Calculated properties

| crystal | symmetry | case | method | remark | highest Γ-point phonon frequency [1/cm] |
|---|---|---|---|---|---|
| C10H4Br4N2 | Cc | at 6 gigapascals | HSE06+D3(BJ) | without LO-TO splitting | 3294 |